{"formula": "CuNi₂O₄", "sg": "P2/m", "xc": "r²SCAN", "largest atomic moment [μB]": 1.50, "magnetisation [T]": 0.00}
{"formula": "xenotime yttrium phosphate", "xc": "r²SCAN", "formation energy [eV/atom]": -3.30}